First-principles data

## Hf₃ZrO₈(111) surface (space group #2)
r2SCAN results
surface energy: 1.47 J/m2

## Fe₃Co₄Si (space group #139)
r2SCAN results
shear modulus: 121 GPa
Young's modulus: 305 GPa